Task: estimate the r2SCAN result for VAl₃ (vanadium trialuminide) (space group I4/mmm, no. 139) (tI8 D0₂₂, stretched along [110] under uniaxial stress).
Answer: transverse strain along [001] at 15% tensile strain -2.9 %, transverse strain along [001] at 17.5% tensile strain -3.6 %, transverse strain along [001] at 20% tensile strain -4.5 % and transverse strain along [001] at 22.5% tensile strain -5.7 %

Q: What does r2SCAN give for SiO₂ (silicon(IV) oxide) (space group P4₂/mnm, no. 136) (rutile-type structure, uniaxial tension along [001], other stresses relaxed) (remark: past the first instability in r2SCAN)?
A: The lateral strain ε_lat normal to the plane containing the load axis and [100] at 17.5% longitudinal tensile strain is -4.0 %, the lateral strain ε_lat normal to the plane containing the load axis and [100] at 20% longitudinal tensile strain is -4.4 %, the lateral strain ε_lat normal to the plane containing the load axis and [100] at 22.5% longitudinal tensile strain is -4.8 %, the lateral strain ε_lat normal to the plane containing the load axis and [100] at 25% longitudinal tensile strain is -5.0 %, the lateral strain ε_lat normal to the plane containing the load axis and [100] at 27.5% longitudinal tensile strain is -5.3 % and the lateral strain ε_lat normal to the plane containing the load axis and [100] at 30% longitudinal tensile strain is -5.5 %.

Q: What does r2SCAN give for SrF₂ (strontium difluoride) (space group Fm3̄m, no. 225) (CaF2-type, under uniaxial tensile stress along [100])?
A: The lateral strain ε_lat normal to the plane containing the load axis and [010] at 1% longitudinal tensile strain is -0.3 %, the lateral strain ε_lat normal to the plane containing the load axis and [010] at 2.5% longitudinal tensile strain is -0.7 %, the lateral strain ε_lat normal to the plane containing the load axis and [010] at 5% longitudinal tensile strain is -1.3 %, the lateral strain ε_lat normal to the plane containing the load axis and [010] at 7.5% longitudinal tensile strain is -1.9 %, the lateral strain ε_lat normal to the plane containing the load axis and [010] at 10% longitudinal tensile strain is -2.4 % and the lateral strain ε_lat normal to the plane containing the load axis and [010] at 12.5% longitudinal tensile strain is -2.8 %.

Q: What does r2SCAN give for an ordered alloy with B substituting for 1 of 8 In atoms in InP (indium monophosphide) (space group F4̄3m, no. 216) (In₇BP₈ (F4̄3m), uncharged cell, stretched in the [111] direction with all other strains free to relax)?
A: The transverse strain along [11̄0] at 1% tensile strain is -0.2 %, the transverse strain along [11̄0] at 2.5% tensile strain is -0.5 %, the transverse strain along [11̄0] at 3.8% tensile strain is -0.8 %, the transverse strain along [11̄0] at 4.4% tensile strain is -0.9 % and the transverse strain along [11̄0] at 5% tensile strain is -1.0 %.

Task: estimate the r2SCAN result for Al₃Sc (scandium trialuminide) (space group Pm3̄m, no. 221) (L12 phase, under P = −2 GPa, tensile loading along [111], remaining stress components relaxed, stress and strain referred to the hydrostatic state).
Answer: lateral strain ε_lat normal to the plane containing the load axis and [11̄0] at 15% longitudinal tensile strain -1.3 %, lateral strain ε_lat normal to the plane containing the load axis and [11̄0] at 17.5% longitudinal tensile strain -1.4 %, lateral strain ε_lat normal to the plane containing the load axis and [11̄0] at 20% longitudinal tensile strain -1.5 % and lateral strain ε_lat normal to the plane containing the load axis and [11̄0] at 22.5% longitudinal tensile strain -1.6 %

Q: What does r2SCAN give for NbAl₃ (niobium trialuminide) (space group I4/mmm, no. 139) (D022, uniaxial [001] tension under a fixed hydrostatic pressure of 4 GPa, all other stress components relaxed, stress and strain taken as increments from the hydrostatic state)?
A: The transverse strain along [100] at 15% tensile strain is -1.3 %.

Task: estimate the r2SCAN result for BP (boron monophosphide) (space group F4̄3m, no. 216) (under uniaxial tension along [110], all other stress components relaxed).
Answer: lateral strain ε_lat normal to the plane containing the load axis and [001] at 1% longitudinal tensile strain 0.0 %, lateral strain ε_lat normal to the plane containing the load axis and [001] at 2.5% longitudinal tensile strain 0.0 %, lateral strain ε_lat normal to the plane containing the load axis and [001] at 5% longitudinal tensile strain 0.0 %, lateral strain ε_lat normal to the plane containing the load axis and [001] at 7.5% longitudinal tensile strain -0.1 %, lateral strain ε_lat normal to the plane containing the load axis and [001] at 10% longitudinal tensile strain -0.1 % and lateral strain ε_lat normal to the plane containing the load axis and [001] at 12.5% longitudinal tensile strain -0.1 %

Q: What does r2SCAN give for an ordered alloy with Al on 1 of 8 Ti sites in TiN (space group Fm-3m) (neutral Ti7AlN8 cell of symmetry Fm-3m, in tension along [100], other stresses relaxed)?
A: The transverse strain along [010] at 15% tensile strain is -2.2 %, the transverse strain along [010] at 17.5% tensile strain is -2.5 % and the transverse strain along [010] at 20% tensile strain is -2.7 %.

Q: What does r2SCAN give for CoAl (cobalt monoaluminide) (space group Pm3̄m, no. 221) (under uniaxial tension along [211], all other stress components relaxed) (remark: run without spin, though a magnetic state lies lower at the highest stress)?
A: The transverse strain along [011̄] at 15% tensile strain is -5.2 %, the transverse strain along [011̄] at 17.5% tensile strain is -6.5 %, the transverse strain along [011̄] at 20% tensile strain is -7.9 % and the transverse strain along [011̄] at 22.5% tensile strain is -9.4 %.

Task: estimate the r2SCAN result for InAs (indium monoarsenide) (space group F4̄3m, no. 216) (under uniaxial tension along [221], all other stress components relaxed).
Answer: lateral strain ε_lat normal to the plane containing the load axis and [11̄0] at 1% longitudinal tensile strain -0.4 %, lateral strain ε_lat normal to the plane containing the load axis and [11̄0] at 2.5% longitudinal tensile strain -1.1 %, lateral strain ε_lat normal to the plane containing the load axis and [11̄0] at 5% longitudinal tensile strain -2.1 %, lateral strain ε_lat normal to the plane containing the load axis and [11̄0] at 7.5% longitudinal tensile strain -3.3 %, lateral strain ε_lat normal to the plane containing the load axis and [11̄0] at 10% longitudinal tensile strain -4.4 % and lateral strain ε_lat normal to the plane containing the load axis and [11̄0] at 12.5% longitudinal tensile strain -5.6 %

Q: What does r2SCAN give for Pt (platinum) (space group Fm3̄m, no. 225) (under uniaxial tension along [111], all other stress components relaxed) (remark: a lower, probably false magnetic state was set aside)?
A: The transverse strain along [11̄0] at 1% tensile strain is -0.4 % and the transverse strain along [11̄0] at 2.5% tensile strain is -0.9 %.

Task: estimate the r2SCAN result for BaF2 (space group Fm-3m) (fluorite-type structure, in tension along [111], other stresses relaxed).
Answer: transverse strain along [11̄0] at 15% tensile strain -3.3 %, transverse strain along [11̄0] at 17.5% tensile strain -3.6 % and transverse strain along [11̄0] at 20% tensile strain -3.8 %